First-principles data

Task: estimate the r2SCAN result for Ca2Mg(CO3)3 (P31c, No. 159) (at 300 K).
Answer: lattice thermal conductivity (a) 2.8 W/(m K), lattice thermal conductivity (b) 2.8 W/(m K) and lattice thermal conductivity (c) 2.7 W/(m K)

Q: What does r2SCAN give for Ti2Ni9Pt (P4/mmm, No. 123)?
A: The field gradient's asymmetry (Ti) is 0.00, the quadrupole coupling size (Ti) is 0.244 MHz, the highest NQR line (Ti) is 0.052 MHz, the field gradient Vzz (Pt) is -3.06 ×10²¹ V/m² and the field gradient's asymmetry (Pt) is 0.00.

Q: What does r2SCAN give for Ca8IrGa2 (C2/m, No. 12)?
A: The field gradient Vzz (Ir) is 6.94 ×10²¹ V/m², the field gradient's asymmetry (Ir) is 0.17, the quadrupole coupling size (Ir) is 137 MHz and the highest NQR line (Ir) is 68.8 MHz.

Q: What does r²SCAN+rVV10 give for Na2AuSb2 (C2/m, No. 12)?
A: The field gradient Vzz (Au) is 17.8 ×10²¹ V/m², the field gradient's asymmetry (Au) is 0.71, the quadrupole coupling size (Au) is 235 MHz and the highest NQR line (Au) is 127 MHz.

Task: estimate the r²SCAN+rVV10 result for Cu(111) deposited on LiGaO2(100) (remark: this method failed a lab check: a work of adhesion's change between two substrates).
Answer: work of separation 0.94 J/m², work of adhesion (at most twice the metal's surface energy) 0.94 J/m² and contact angle 119 degrees

Q: What does r2SCAN give for CuS3O9 (Cc)?
A: The rms displacement along one axis at 298 K (Cu) is 0.115 Å, the rms displacement along one axis at 298 K (S) is 0.129 Å and the rms displacement along one axis at 298 K (O) is 0.155 Å.

Task: estimate the r2SCAN result for Si2(CN2)N2 (Aea2, No. 41) (remark: signs depend on the cell's orientation).
Answer: electrons' part of the Pockels coefficient (r33) 0.20 pm/V and electrons' part of the Pockels coefficient (r51) -0.27 pm/V

Q: What does r²SCAN with HSE06 band edges give for substitutional thulium on the strontium site (Tm_Sr) in SrGa2Ge2O8 (P21/c, No. 14) (in the growth that favours it most) (remark: further charges may be stable)?
A: The formation energy with Fermi level in mid gap is 0.90 eV.

Q: What does HSE06 give for substitutional chromium on the tungsten site (Cr_W) in W25O75 glass (mean over sites) (remark: this method missed its lab check; a learned potential made the glass)?
A: The vertical level above valence band (charge -3 to -2) is 1.18 eV and the vertical level below conduction band (charge -3 to -2) is 2.57 eV.

Q: What does r2SCAN give for SrLa2Ru (R3m, No. 160)?
A: The quadrupole coupling size (Ru) is 40.4 MHz and the highest NQR line (Ru) is 12.1 MHz.

Q: What does r²SCAN+SOC give for Ti2Co2Zn (P4/mbm, No. 127)?
A: The magnetic anisotropy constant is -0.35 MJ/m³ and the magnetic anisotropy energy is -0.073 meV per magnetic atom.

Q: What does r2SCAN give for Sr5Ir2Zn5 (C2/m)?
A: The field gradient Vzz (Ir) is 13.7 ×10²¹ V/m², the field gradient's asymmetry (Ir) is 0.18, the quadrupole coupling size (Ir) is 269 MHz and the highest NQR line (Ir) is 135 MHz.